First-principles data

CdP2Si (I-42d), Co_Cd defect
functional: hybrid DFT (HSE06)
transition level above valence band (0/-1): 1.55 eV
transition level below conduction band (0/-1): 0.46 eV

Sc1.938Al0.062Te3 (Fddd), random alloy
functional: hybrid DFT (HSE06)
calculated band gap: 0.63 eV